Calculated properties

- cubic Rh (Fm-3m), isotropic in-plane tensile strain, (100) orientation, out-of-plane lattice spacing optimized: DFT (r2SCAN) (remark: run without spin, though a magnetic state lies lower at the highest stress; past the first instability in r2SCAN) distance between the Rh-Rh neighbours that the load stretches most (at 8% biaxial strain) 2.902 Å, distance between the Rh-Rh neighbours that the load stretches most (at 9.3% biaxial strain) 2.936 Å, distance between the Rh-Rh neighbours that the load stretches most (at 10% biaxial strain) 2.956 Å, distance between the Rh-Rh neighbours that the load stretches most (at 10.5% biaxial strain) 2.969 Å, distance between the Rh-Rh neighbours that the load stretches most (at 11% biaxial strain) 2.983 Å, distance between the Rh-Rh neighbours that the load stretches most (at 12% biaxial strain) 3.010 Å